| Compound | Case | Functional | Remark | Result |
|---|---|---|---|---|
| amorphous Ga-Zn oxide (Ga:Zn = 5:1) | Ga atom (bonded to 5 O; 2.59 Å from the defect) at interstitial H (charge +1; as a hydroxyl; nearest metals Ga at 2.3 Å, Ga at 2.5 Å, Zn at 2.6 Å, Ga at 2.6 Å and Zn at 3.1 Å) | LAK on r2SCAN geometries | such values missed their lab check; a learned potential made the glass | ⁷¹Ga quadrupolar coupling constant C_Q -10.7 MHz |
| Ge | substitutional S dopant neighboring a substitutional Sn dopant (S(Ge)–Sn(Ge)), at the measured lattice, charge +2, atom: S with 3 Ge at 2.49 to 2.50 Å and 1 Sn at 2.65 Å, part of the defect | r2SCAN ΔSCF | such values missed their lab check, which had only other elements; one k-point can split like atoms by about 0.3 eV | S 2p BE shift due to initial-state effects, relative to the S-on-Ge defect at q = 0 1.24 eV |
| c-BN | O-on-N substitution neighboring a Si-on-B substitution (O(N)–Si(B)), charge 0, Cs symmetry, atom: the defect's O, with 2 B and 1 Si as neighbours | HSE06 at r2SCAN's lattice | - | highest single-atom vibrational wavenumber with all other atoms frozen 872 cm-1 |
| amorphous Si2N2O with 1.7 NH2, 3.4 OH and 3.4 NH per nm² | Br atom (no bond to the surface; accepting 3 H bonds from N, accepting an H bond from O) of reacted HBr (split into Br (with no bond to the surface) and H (on N)), coverage 0.85 per nm² | r2SCAN ΔSCF on r2SCAN+rVV10 geometries | its lab check passed, but had no case like this; one small patch, and a learned potential made the glass; the surface is metastable, as it has a lower form; other products may be lower | Br 3d5/2 BE (vs. E_vac of the adsorbate-free surface, one-point calibration to experiment) 72.38 eV |
| bare rutile SnO2(110) | ordered monolayer of the sulfonic acid C8H18O3S (R-SO3H → RSO3* + H*, R = octyl, H* on a surface anion) | rev-vdW-DF2 | not checked against measurements; sensitive to the slab's thickness; a small difference, which magnifies errors; at one density or more, not every molecule is bonded to the surface | differential reaction energy per molecule from 3.11 to 4.66 molecules/nm² (negative = favorable) -1.7 eV |
| (101) face of α-cristobalite (SiO2) bearing 4.9 single silanols (≡Si–OH) per square nanometre | reaction O-SiH2(NHtBu)* + O → O-SiH(NHtBu)* + OH (hydrogen abstraction by a radical; following O-H* + SiH2(NHtBu)2 → O-SiH2(NHtBu)* + tBuNH2; the grafted Si is bonded to one O of the surface), 1.63 nm² cell | r2SCAN+rVV10 | not checked against measurements | energy of reaction ΔE_r (reactants and products both separated) -0.67 eV; ΔE (separated reactants → adsorbed products, before desorption) -0.89 eV; gaseous product desorption energy 0.22 eV |
| pristine (0001) facet of β-phase Si3N4 | O atom (bonded to C; O-C 1.16 Å) of intact adsorbed dicobalt hexacarbonyl tert-butylacetylene, coverage 0.67 per nm² | HSE06 ΔSCF on r2SCAN+rVV10 geometries | not checked against measurements; the surface is metastable, as it has a lower form; partly dissociated, with a bond stretched by over 18%; at best metastable, as a reacted form is lower; a bond of the surface opens | core-level O 1s binding-energy shift (relative to O bonded to C in gaseous CCTBA) -1.72 eV |
| a 6-atom Mn cluster on bare GaAs(110) | lowest form found, unreacted with the surface | HSE06+D3(BJ)//r2SCAN+rVV10 | the same calculation in r2SCAN+rVV10 missed its lab check; includes a change of depth between the clusters; a larger cell may hold a lower, longer shape; rests on an intact structure that is metastable against reacting with the surface; its magnetic state differs between methods; the flat form isn't level | fragmentation energy, N → 4 + 2 atoms, both fragments adsorbed 0.69 eV |